Calculated properties

HSE06 + spin-orbit coupling run on tetragonal potassium acid fluoride, holes in the valence band (remark: The holes are so heavy that they may hop rather than move in bands, which the calculation assumes) finished: thermopower at 300 K for a doping level of 1e+18 cm⁻³ = 872 μV K⁻¹, thermopower at 300 K for a doping level of 1e+19 cm⁻³ = 674 μV K⁻¹, thermopower at 300 K for a doping level of 1e+20 cm⁻³ = 476 μV K⁻¹, thermopower at 300 K for a doping level of 1e+21 cm⁻³ = 279 μV K⁻¹
HSE06 + spin-orbit coupling run on half-Heusler TiIrSb, conduction-band electrons finished: thermopower at 300 K for a doping level of 1e+18 cm⁻³ = -634 μV K⁻¹, thermopower at 300 K for a doping level of 1e+19 cm⁻³ = -437 μV K⁻¹, thermopower at 300 K for a doping level of 1e+20 cm⁻³ = -254 μV K⁻¹, thermopower at 300 K for a doping level of 1e+21 cm⁻³ = -106 μV K⁻¹
HSE06 + spin-orbit coupling run on SrCaSn2O6 (Pmn21), holes finished: thermopower at 300 K for a doping level of 1e+18 cm⁻³ = 694 μV K⁻¹, thermopower at 300 K for a doping level of 1e+19 cm⁻³ = 496 μV K⁻¹, thermopower at 300 K for a doping level of 1e+20 cm⁻³ = 301 μV K⁻¹, thermopower at 300 K for a doping level of 1e+21 cm⁻³ = 132 μV K⁻¹
HSE06 + spin-orbit coupling run on distrontium zinc disilicate (Sr2ZnSi2O7) (P-421m), holes in the valence band finished: thermopower at 300 K for a doping level of 1e+21 cm⁻³ = 79 μV K⁻¹
HSE06 + spin-orbit coupling run on Sr2CaAsN (Imma), holes in the valence band finished: thermopower at 300 K for a doping level of 1e+18 cm⁻³ = 376 μV K⁻¹, thermopower at 300 K for a doping level of 1e+19 cm⁻³ = 192 μV K⁻¹, thermopower at 300 K for a doping level of 1e+20 cm⁻³ = 81 μV K⁻¹, thermopower at 300 K for a doping level of 1e+21 cm⁻³ = 44 μV K⁻¹
HSE06 + spin-orbit coupling run on cubic ruthenium ditelluride, holes in the valence band finished: thermopower at 300 K for a doping level of 1e+18 cm⁻³ = 653 μV K⁻¹, thermopower at 300 K for a doping level of 1e+19 cm⁻³ = 455 μV K⁻¹, thermopower at 300 K for a doping level of 1e+20 cm⁻³ = 262 μV K⁻¹, thermopower at 300 K for a doping level of 1e+21 cm⁻³ = 101 μV K⁻¹
r²SCAN + spin-orbit coupling run on Zr2NiP2 (P63/mmc), holes (remark: The undoped crystal's own electrons and holes change the coefficient by 10 μV/K or more up to 10²¹ per cm³ at 300 K, up to 10²¹ at 600 K and up to 10²¹ at 900 K, and the second set's often at heavier doping and lower temperature too. Those values, of which some even have their sign reversed, hang on the overlap, and on giving electrons and holes the same relaxation time. r2SCAN can close a real gap. HSE06 gives these bands no gap) finished: thermopower at 300 K for a doping level of 1e+21 cm⁻³ = 2 μV K⁻¹
HSE06 + spin-orbit coupling run on C4H14F5N2Sc (Ibam), holes in the valence band (remark: The holes are so heavy that they may hop rather than move in bands, which the calculation assumes) finished: thermopower at 300 K for a doping level of 1e+18 cm⁻³ = 782 μV K⁻¹, thermopower at 300 K for a doping level of 1e+19 cm⁻³ = 584 μV K⁻¹, thermopower at 300 K for a doping level of 1e+20 cm⁻³ = 385 μV K⁻¹, thermopower at 300 K for a doping level of 1e+21 cm⁻³ = 188 μV K⁻¹
HSE06 + spin-orbit coupling run on magnesium diselenite (MgSe2O5) (Pbcn), conduction-band electrons finished: thermopower at 300 K for a doping level of 1e+21 cm⁻³ = -28 μV K⁻¹
HSE06 + spin-orbit coupling run on MgHfF6 (R-3), conduction-band electrons finished: thermopower at 300 K for a doping level of 1e+20 cm⁻³ = -86 μV K⁻¹, thermopower at 300 K for a doping level of 1e+21 cm⁻³ = -60 μV K⁻¹
HSE06 + spin-orbit coupling run on Al2GeO5 (Cmcm), holes in the valence band finished: thermopower at 300 K for a doping level of 1e+18 cm⁻³ = 722 μV K⁻¹, thermopower at 300 K for a doping level of 1e+19 cm⁻³ = 525 μV K⁻¹, thermopower at 300 K for a doping level of 1e+20 cm⁻³ = 336 μV K⁻¹, thermopower at 300 K for a doping level of 1e+21 cm⁻³ = 182 μV K⁻¹
HSE06 + spin-orbit coupling run on La3AgO6 (P2/m), holes finished: thermopower at 300 K for a doping level of 1e+18 cm⁻³ = 638 μV K⁻¹, thermopower at 300 K for a doping level of 1e+19 cm⁻³ = 440 μV K⁻¹, thermopower at 300 K for a doping level of 1e+20 cm⁻³ = 247 μV K⁻¹, thermopower at 300 K for a doping level of 1e+21 cm⁻³ = 103 μV K⁻¹
HSE06 + spin-orbit coupling run on α-PbO2-type tin(IV) oxide (Pbcn), holes in the valence band finished: thermopower at 300 K for a doping level of 1e+18 cm⁻³ = 822 μV K⁻¹, thermopower at 300 K for a doping level of 1e+19 cm⁻³ = 624 μV K⁻¹, thermopower at 300 K for a doping level of 1e+20 cm⁻³ = 427 μV K⁻¹, thermopower at 300 K for a doping level of 1e+21 cm⁻³ = 244 μV K⁻¹
HSE06 + spin-orbit coupling run on BaAuSe3 (P21/m), electrons finished: thermopower at 300 K for a doping level of 1e+18 cm⁻³ = 0 μV K⁻¹, thermopower at 300 K for a doping level of 1e+19 cm⁻³ = 0 μV K⁻¹, thermopower at 300 K for a doping level of 1e+20 cm⁻³ = 0 μV K⁻¹, thermopower at 300 K for a doping level of 1e+21 cm⁻³ = 2 μV K⁻¹
r²SCAN + spin-orbit coupling run on BaSn2S3 (P21/m), holes finished: thermopower at 300 K for a doping level of 1e+21 cm⁻³ = 12 μV K⁻¹
HSE06 + spin-orbit coupling run on BaMg2Pb2 (P4/nmm), holes in the valence band finished: thermopower at 300 K for a doping level of 1e+18 cm⁻³ = -19 μV K⁻¹, thermopower at 300 K for a doping level of 1e+19 cm⁻³ = -19 μV K⁻¹, thermopower at 300 K for a doping level of 1e+20 cm⁻³ = -24 μV K⁻¹
HSE06 + spin-orbit coupling run on BaMg2Sn2 (P4/nmm), conduction-band electrons finished: thermopower at 300 K for a doping level of 1e+18 cm⁻³ = 3 μV K⁻¹, thermopower at 300 K for a doping level of 1e+19 cm⁻³ = 3 μV K⁻¹, thermopower at 300 K for a doping level of 1e+21 cm⁻³ = -2 μV K⁻¹
r²SCAN + spin-orbit coupling run on CaGaGe (P63/mmc), electrons (remark: The undoped crystal's own electrons and holes change the coefficient by 10 μV/K or more up to 10²¹ per cm³ at 300 K, up to 10²¹ at 600 K and up to 10²¹ at 900 K, and the second set's often at heavier doping and lower temperature too. Those values hang on the overlap, and on giving electrons and holes the same relaxation time. r2SCAN can close a real gap. HSE06 gives these bands no gap) finished: thermopower at 300 K for a doping level of 1e+18 cm⁻³ = -18 μV K⁻¹, thermopower at 300 K for a doping level of 1e+19 cm⁻³ = -18 μV K⁻¹
HSE06 + spin-orbit coupling run on cesium tetraperoxotantalate(V) (Cs3Ta(O2)4) (I-42m), conduction-band electrons finished: thermopower at 300 K for a doping level of 1e+18 cm⁻³ = -596 μV K⁻¹, thermopower at 300 K for a doping level of 1e+19 cm⁻³ = -398 μV K⁻¹, thermopower at 300 K for a doping level of 1e+20 cm⁻³ = -209 μV K⁻¹, thermopower at 300 K for a doping level of 1e+21 cm⁻³ = -72 μV K⁻¹
r²SCAN + spin-orbit coupling run on RbCdAuS2 (Pcca), electrons finished: thermopower at 300 K for a doping level of 1e+21 cm⁻³ = -28 μV K⁻¹
HSE06 + spin-orbit coupling run on AgSnAsTe3 (P21/m), holes in the valence band finished: thermopower at 300 K for a doping level of 1e+21 cm⁻³ = 27 μV K⁻¹
r²SCAN + spin-orbit coupling run on titanium aluminium carbide 312 (Ti3AlC2) (P63/mmc), conduction-band electrons (remark: The undoped crystal's own electrons and holes change the coefficient by 10 μV/K or more up to 10²¹ per cm³ at 300 K, up to 10²¹ at 600 K and up to 10²¹ at 900 K, and the second set's often at heavier doping and lower temperature too. Those values, of which some even have their sign reversed, hang on the overlap, and on giving electrons and holes the same relaxation time. r2SCAN can close a real gap. HSE06 gives these bands no gap) finished: thermopower at 300 K for a doping level of 1e+21 cm⁻³ = 9 μV K⁻¹
HSE06 hybrid DFT run on Y4Si2O7S3 (I41/amd), holes in the valence band finished: thermopower at 300 K for a doping level of 1e+20 cm⁻³ = 154 μV K⁻¹, thermopower at 300 K for a doping level of 1e+21 cm⁻³ = 58 μV K⁻¹
HSE06 + spin-orbit coupling run on BiSbS3 (Pnma), conduction-band electrons finished: thermopower at 300 K for a doping level of 1e+21 cm⁻³ = -8 μV K⁻¹